Calculated properties

PET-OMAD-S+D3(BJ) (machine-learned potential) gives a cadmium substitutional on gallium in rhombohedral GaInS2 (R3m, no. 160) (on 1 of 7 sublattice sites) a ΔE_sub of 0.4 eV. PBEsol gives YInN2 (P4/mmm) a volume per atom of 14 Å³ per atom. PBE predicts that an antimony substitutional on germanium in orthorhombic GeSi7 (Pmm2, no. 25) (on 1 of 4 sublattice sites) has a computed largest E_g near the Fermi energy of 0.377 eV and a computed HOMO-LUMO gap of 0.000 eV. PBE gives a neutral germanium vacancy defect (site 3 of 4) in trigonal SnGe (P3m1, no. 156) (32-atom supercell, Ge-rich conditions) (remark: doubtful: it includes the strain energy of another functional's geometry) an energy of formation of 0.7 eV. MACE-MPA-0 (machine-learned potential) predicts that the (001) surface of SrMgO2 (Pnma) (17.1 Å film) has a surface energy γ of 1.0 J m-2. PBEsol gives monoclinic Ga2InAl7As4Sb6 (Pm, no. 6) a hole effective mass (harmonic mean over directions) of 0.141 mₑ and a ΔE_mix vs. Cm In4GaAs2Sb3 and Cm Al4GaAs2Sb3 of 3.382 meV atom⁻¹. PBE0@PBE predicts that the (0 1 0) monoclinic Cd4PbS5 surface (C2/m, no. 12) (d_slab = 7.8 Å) has an E_vac − E_CBM of 3.6 eV. PBE predicts that an arsenic substitutional on tellurium (site 4 of 4) in a sheet of MoWTe4 (with 4.17% arsenic) has an electronic DOS in a window of about ±0.4 eV centered on the Fermi energy of 0.293 states/eV per atom. PBE predicts that the (11-20) rhombohedral BiNaSeTe surface (R3m, no. 160) (d_slab = 8.7 Å) has a computed energy gap of 1.4 eV. PBE gives the (1 0 0) rutile vanadium dioxide surface (P42/mnm, no. 136) (d_slab = 9.2 Å) a surface energy γ of 0.5 J m-2. r2SCAN gives the (0 0 1) α-cristobalite-like carbon dioxide surface (d_slab = 9.9 Å) an E_vac − E_CBM of 3.2 eV. PBEsol predicts that the (0001) trigonal Co2Fe surface (P-3m1, no. 164) (d_slab = 12.3 Å) has a work function φ of 5.1 eV. PBEsol gives tetragonal SrBaCl4 (P4/mmm, no. 123) a cell length a of 5.005 Å and a c-axis length of 7.127 Å. PBE+D3 gives a sheet of InGaSSe (R3m) (1 layer) (remark: doubtful: it includes the strain energy of another functional's geometry) a ΔH_f of -0.6 eV/atom. PBEsol predicts that orthorhombic AgLi3NaCl3Br2 (Imm2, no. 44) has a volume per atom of 20 Å³ per atom. PBEsol predicts that orthorhombic Co5IrMoW (Amm2, no. 38) has an electronic DOS in a window of about ±0.4 eV centered on the Fermi energy of 0.864 states/eV per atom, a spin polarization near E_F of -1.00 % and a maximum site-projected spin moment of 0.514 μB. PW91 predicts that a neutral carbon vacancy defect in trigonal Ti4CN3 (P-3m1, no. 164) (32-site supercell, all Δμ = 0 relative to the elemental phases) (remark: doubtful: it includes the strain energy of another functional's geometry) has an energy of formation of 1.9 eV. PBE gives a lead substitutional on copper in chalcopyrite copper indium diselenide (with 25% lead) a cell length a of 6.063 Å, a c-axis length of 12.24 Å, an avg. dopant–NN distance (4 neighbors) of 2.944 Å and a change in cell volume per atom of 10.39 %. PET-OMat-S (machine-learned potential) predicts that the (0 1 0) monoclinic MoTiHf2C4 surface (C2/m, no. 12) (d_slab = 4.7 Å) has a surface energy γ of 3.1 J m-2. SevenNet-l3i5 (machine-learned potential) gives Sc2GaAlN4 (Cm) a Voigt–Reuss–Hill shear modulus of 106.0 GPa, an E_VRH of 270.7 GPa, a largest normal-mode wavenumber at the simulation cell's Brillouin-zone center of 681.6 1/cm, a ΔE_mix vs. C2/m Sc3AlN4 and C2/m Ga3AlN4 of -6.039 meV atom⁻¹, a Hill-averaged Poisson ratio of 0.277 and a speed of sound (longitudinal, polycrystalline) of 8.454 km s⁻¹. PBE predicts that the (0 1 0) monoclinic SnIn surface (C2/m, no. 12) (d_slab = 11.3 Å) (remark: doubtful: the average over energy may be far from the value at the Fermi level itself, and can even change the other way) has an electronic DOS in a window of about ±0.2 eV centered on the Fermi energy of 0.537 states/eV per atom. SevenNet-l3i5+D3(BJ) (machine-learned potential) gives a neutral selenium vacancy defect (site 3 of 3) in trigonal GaIn3TeSe3 (P3m1, no. 156) (32-site supercell, all Δμ = 0 relative to the elemental phases) an energy of formation of 2.1 eV. r2SCAN predicts that Sn substituting for As (site 3 of 4) in GaIn3As4 (R3m) (1 in 16) (remark: doubtful: the moment doesn't fit the electron count, so bands are partly filled on this k-mesh) has a total spin moment per cell of 0.555 μB and a maximum site-projected spin moment of 0.058 μB. PBE gives the (0 0 1) rock salt niobium carbide surface (Fm-3m, no. 225) (d_slab = 11.2 Å) an electronic DOS in a window of about ±0.2 eV centered on the Fermi energy of 0.365 states/eV per atom. HSE06 gives a nanosheet of GaSe (gallium selenide) a computed energy gap of 2.8 eV. PBE predicts that the (11-20) surface of InBP2 (R3m) (7.3 Å film) has an E_vac − E_CBM of 4.4 eV. HSE06 gives a silver substitutional on zinc in rhombohedral ZnHgSeTe (R3m, no. 160) (on 1 of 7 sublattice sites) a maximum site-projected spin moment of 0.150 μB. PBEsol predicts that Si substituting for Al (site 2 of 5) in Co2NiCu2Al5 (P4mm) (10% Si) has a cell length a of 2.856 Å, a c-axis length of 14.60 Å, an avg. dopant–NN distance (14 neighbors) of 2.654 Å and a change in cell volume per atom of -0.753 %. CHGNet 0.3.0 (machine-learned potential) predicts that the (11-20) hexagonal CoAl surface (P-6m2, no. 187) (d_slab = 5.4 Å) has a surface energy γ of 1.7 J m-2. PBEsol gives the (1 1 0) rutile tungsten dioxide surface (P42/mnm, no. 136) (d_slab = 14.0 Å) a surface energy γ of 1.7 J m-2. LDA predicts that the (1 1 0) chalcopyrite silver gallium sulfide surface (d_slab = 4.0 Å) has an E_vac − E_CBM of 4.0 eV. r2SCAN gives the (1 0 0) C54 titanium digermanide surface (d_slab = 3.7 Å) (remark: doubtful: it includes the strain energy of another functional's geometry) a surface energy γ of 1.4 J m-2.